When Hf₂GeNbO₈ in Pmm2 is calculated with PET-OMat-S (machine-learned potential), the lowest optical phonon at the zone centre (negative if imaginary) is -96.40 cm⁻¹.
When 1T-palladium ditelluride ((0001)-plane biaxial strain: -1%) is calculated with GGA-PBE, the lowest optical phonon at the zone centre (negative if imaginary) is 69.95 cm⁻¹.
When indium(I) oxide in Pn-3m is calculated with r²SCAN, the lowest optical phonon at the zone centre (negative if imaginary) is -84.90 cm⁻¹.
When GeSi₅ in I-4m2 is calculated with PET-OMat-S (machine-learned potential), the lowest optical phonon at the zone centre (negative if imaginary) is 118.8 cm⁻¹.
When orthorhombic nickel monosilicide in Pnma (P = 20 GPa) is calculated with GGA-PBEsol, the lowest optical phonon at the zone centre (negative if imaginary) is 180.4 cm⁻¹.
When GaInPAs in R3m (uniaxial [0001] strain of +1.5%, laterally clamped) is calculated with GGA-PBEsol, the lowest optical phonon at the zone centre (negative if imaginary) is 56.56 cm⁻¹.
We ran MACE-MPA-0 (machine-learned potential) on SnPbSc₂O₆ in Pmn2₁ and found that its lowest optical phonon at the zone centre (negative if imaginary) is 64.12 cm⁻¹.
When WCrCuAl5 in P4/mmm is calculated with SevenNet-l3i5 (machine-learned potential), the lowest optical phonon at the zone centre (negative if imaginary) is 95.36 cm⁻¹.